First-principles data

Formula	Space group	Case	Method	Remark	Defect formation enthalpy ΔH_f [eV]
ordered Mn2FeGe0.5Si0.5	P-4m2	neutral antisite Ge on the Mn sublattice (GeMn) (site 1 of 3), 32-atom cell, from the pure elements	PBEsol	doubtful	0.48